Compound; Space group; System; Functional; Remark; Net spin moment of the cell [μB]; Largest spin moment on one atom [μB]
GeAs2Te4; No. 166; point defect Mn_Ge, 1 of 4 replaced; rVV10; -; 5; 4.179
InGaAlAs3; No. 5; point defect Ga_As (q = 0) (next to 2 Al, 1 Ga and 1 In), 36-atom simulation cell; GGA-PBEsol; doubtful: the moment doesn't fit the electron count, so bands are partly filled on this k-mesh; 0.667; 0.084
lime (CaO); -; point defect Pt_Ca, 1 of 16 replaced; r²SCAN+rVV10; -; 2; 1.290
NaBTiO4; No. 82; point defect Cd_Na, 1 of 5 replaced; r²SCAN+rVV10; -; 1; 0.324
Sn3PtS4Se4; No. 156; point defect v_Pt (q = 0), 48-atom simulation cell; rVV10; doubtful: the moment doesn't fit the electron count, so bands are partly filled on this k-mesh; 1.045; 0.113
Ca2LaTaN4; No. 31; point defect v_La (q = 0), 32-atom simulation cell; r2SCAN meta-GGA; -; 3; 0.528
Hg3ZrSe2Cl6; No. 14; point defect Ga_Hg (site 1 of 2), 1 of 6 replaced; optB86b-vdW; -; 0.967; 0.226
ZnWO4; P2/c; Ti substituting for W, 1 in 4; r²SCAN+D3(BJ)-ATM; -; 2; 0.351